{"compound": "Ge, doped with 10^19.5 cm⁻³ Ga and 10^20 cm⁻³ Sn, grown at 900 °C", "method": "Our DFT code (r²SCAN)", "decimal logarithm of the hole number density per cubic centimetre": 19.50, "log10 of the solubility limit in cm⁻³": 20.94, "solute supersaturation Δμ [eV]": -0.376}
{"compound": "L12 La3In", "space_group": "Pm-3m", "method": "r2SCAN meta-GGA", "remark": "the magnetic order is undecided", "largest atomic magnetic moment [μB]": 0.21, "net magnetization [T]": 0.08, "spin polarization ratio at the Fermi energy (absolute value) [%]": 16, "lowest energy among non-FM spin configurations, referenced to FM [meV per magnetic atom]": 2}
{"compound": "K2BeO2", "space_group": "P21/c", "method": "an optimally tuned hybrid", "calculated energy band gap [eV]": 6.32}
{"compound": "ZrTcP", "space_group": "P-62m", "method": "DFT (PBEsol)", "crystal density [g/cc]": 8.06, "density of states at the Fermi level [per eV per atom]": 0.62}
{"compound": "hexagonal NdBeSi(10-11) slab", "space_group": "#194", "method": "r2SCAN meta-GGA", "surface formation energy [J/m^2]": 1.53}
{"compound": "F-Si-CH2-Si(O)(O)-CN dimer configuration with an applied strain of +1%", "method": "Quantum ESPRESSO (PBE, equivalent core)", "core-level shift (CLS) of O 1s [eV]": -0.37, "2p core-level shift (CLS) of the right-hand silicon atom [eV]": 3.29}
{"compound": "tetragonal Y2Rh", "space_group": "#140", "method": "DFT (PBE)", "crystal density [g/cc]": 6.28, "decomposition energy (negative if stable) [meV atom⁻¹]": 48, "cohesive energy of the solid [eV/atom]": 5.30, "density of states at the Fermi level [per eV per atom]": 1.15}
{"compound": "BeCN2", "space_group": "Pbcm", "method": "HSE06 hybrid DFT", "calculated smallest direct band-gap energy E_g,dir [eV]": 2.56}
{"compound": "LaY2O3Br3", "space_group": "C2/m", "method": "r2SCAN meta-GGA", "ion-clamped dielectric constant (r²SCAN)": 3.88}
{"compound": "triclinic Cr2UO9(110) slab", "space_group": "#2", "method": "HSE06, with the vacuum from r²SCAN+rVV10", "IP_HSE06 [eV]": 9.41, "HSE06 electron affinity of the most stable surface [eV]": 5.94}
{"compound": "tetragonal Si3O5Br2", "space_group": "#82", "method": "r2SCAN meta-GGA", "net magnetic moment μ [μ_B/atom]": 0.00}
{"compound": "CuGaSe2:Li (N_Li = 10^17.2 cm⁻³, T_growth = 900 °C, anion share = 1, Cu share = 1)", "method": "VASP (PBEsol with hybrid band edges)", "decimal logarithm of the hole number density per cubic centimetre": 18.48, "log₁₀(compensating charge density/cm⁻³)": 20.46, "solute supersaturation Δμ [eV]": -1.09}
{"compound": "silicon dimer functionalized with H3C– (left) and –NH2 (right) at a strain of +2%", "method": "DFT (PBE)", "sum of the strain and steric energies [eV per dimer]": 0.19, "ionization energy (IE) [eV]": 3.64}
{"compound": "cubic YAc3(111) slab", "space_group": "#221", "method": "DFT (PBE)", "E_vac − E_F [eV]": 3.02}
{"compound": "cubic LuRu", "space_group": "#221", "method": "r²SCAN+rVV10", "heat of formation [eV/atom]": -0.45}
{"compound": "cubic Ba3Ir4Sn4", "space_group": "#217", "method": "r²SCAN+rVV10", "net magnetic moment μ [μ_B/atom]": 0.00}